First-principles data

* zinc-blende GaAs (space group F-43m), O on As's site next to Si on Ga's site, charge 0, atom: Ga with 1 O at 1.97 Å and 3 As at 2.43 to 2.58 Å, 2.0 Å from the defect: r2SCAN ΔSCF (remark: such values missed their lab check, which had only other elements; one k-point can split like atoms by about 0.3 eV) Ga 2p BE shift due to initial-state effects, relative to the perfect lattice 0.18 eV, final-state contribution to the Ga 2p core-level shift relative to the perfect crystal 0.21 eV